DFT (r2SCAN) run on tetragonal Ir5Sc3B2 (P4/mbm, no. 127) finished: mean atomic volume = 14.0 Å^3/atom
DFT (r2SCAN) run on Ni6ZnGa (P4/mmm) finished: mean atomic volume = 11.1 Å^3/atom
DFT (r2SCAN) run on Y4MgRuCu2 (R-3m) finished: mean atomic volume = 22.1 Å^3/atom
DFT (r2SCAN) run on hexagonal Co6YSi4 (P-6m2, no. 187) finished: mean atomic volume = 12.1 Å^3/atom
r2SCAN+rVV10 run on rhombohedral In2KCsI8 (R-3, no. 148) finished: mean atomic volume = 46.3 Å^3/atom
DFT (r2SCAN) run on tetragonal Ni9Fe2Nb (P4/mmm, no. 123) finished: mean atomic volume = 11.3 Å^3/atom
r2SCAN+rVV10 run on rhombohedral GaPdBa2 (R3m, no. 160) finished: mean atomic volume = 38.1 Å^3/atom
DFT (r2SCAN) run on rhombohedral KSr3C4O12 (R32, no. 155) finished: mean atomic volume = 15.4 Å^3/atom
r2SCAN+rVV10 run on Pt2TiS6 (C2/m) finished: mean atomic volume = 19.8 Å^3/atom
DFT (r2SCAN) run on hexagonal TiHfGe (P-62m, no. 189) finished: mean atomic volume = 17.6 Å^3/atom
DFT (r2SCAN) run on tetragonal PdK2Cl2F4 (I4/mmm, no. 139) finished: mean atomic volume = 18.8 Å^3/atom
DFT (r2SCAN) run on triclinic SnPd6Mn2 (P-1, no. 2) finished: mean atomic volume = 15.4 Å^3/atom
DFT (r2SCAN) run on V5Mo2Al (I4/mmm) finished: mean atomic volume = 14.0 Å^3/atom
DFT (r2SCAN) run on tetragonal IrLaCN (P4/nmm, no. 129) finished: mean atomic volume = 13.8 Å^3/atom
DFT (r2SCAN) run on monoclinic Sn2Au7Ca2 (C2/m, no. 12) finished: mean atomic volume = 21.5 Å^3/atom
r2SCAN+rVV10 run on trigonal SnPuLiCl6 (P-31c, no. 163) finished: mean atomic volume = 26.6 Å^3/atom
DFT (r2SCAN) run on orthorhombic AuPd2Sr2 (Immm, no. 71) finished: mean atomic volume = 24.1 Å^3/atom
r2SCAN+rVV10 run on rhombohedral BiSb2As (R3m, no. 160) finished: mean atomic volume = 30.8 Å^3/atom
DFT (r2SCAN) run on Ca2Au2Ga (Immm) finished: mean atomic volume = 23.1 Å^3/atom
r2SCAN+rVV10 run on monoclinic GaNaCl3 (P21/m, no. 11) finished: mean atomic volume = 25.8 Å^3/atom
DFT (r2SCAN) run on Pt7Au (Fm-3m) finished: mean atomic volume = 15.5 Å^3/atom
DFT (r2SCAN) run on orthorhombic Cr6YSi6 (Amm2, no. 38) finished: mean atomic volume = 14.1 Å^3/atom
r2SCAN+rVV10 run on Ba2La3Te6 (C2/m) finished: mean atomic volume = 40.7 Å^3/atom
r2SCAN+U run on orthorhombic CoMg14CuO16 (Pmmm, no. 47) finished: mean atomic volume = 9.3 Å^3/atom